{"formula": "rhombohedral Yb2BiTe (ytterbium bismuth telluride)", "sg": "R-3m", "xc": "PBEsol", "ρ_calc [g/cm³]": 9.414, "average nearest-neighbor distance [Å]": 3.106}
{"formula": "SnSi3", "sg": "P2/m", "xc": "r2SCAN", "lowest zone-centre optic mode frequency (negative when imaginary) [cm^-1]": 54.19, "κ_l,avg (300 K) [W/m-K]": 37.38, "directionally averaged lattice thermal conductivity at 300 K without isotope scattering [W/m-K]": 41.10}
{"formula": "orthorhombic Hg4STe3", "sg": "Pmm2", "xc": "r2SCAN+D3(BJ)-ATM", "ΔE_f [eV per atom]": -0.18}
{"formula": "rhombohedral zinc cyanamide", "sg": "R-3m", "xc": "PET-OMat-S (machine-learned potential)", "G_H [GPa]": 31.57, "Young's modulus (Voigt–Reuss–Hill average) [GPa]": 85.70, "c11 [GPa]": 126.2, "c12 [GPa]": 54.20, "c13 [GPa]": 70.67, "c33 [GPa]": 359.3}